Calculated properties

platinum germanide (Pt₃Ge₂) (Pnma)
functional: r²SCAN
shear modulus μ: 56.1 GPa
E-modulus: 153 GPa
Poisson's ratio ν: 0.36
theoretical density: 15.1 g/cm³
modulus of hydrostatic compression: 181 GPa
universal anisotropy index A^U: 0.27

intermetallic Y₃Cu₂Ga₄ (C2/m)
functional: r²SCAN
shear modulus μ: 56.4 GPa
E-modulus: 138 GPa
Poisson's ratio ν: 0.23
theoretical density: 6.36 g/cm³
modulus of hydrostatic compression: 81.0 GPa
universal anisotropy index A^U: 0.48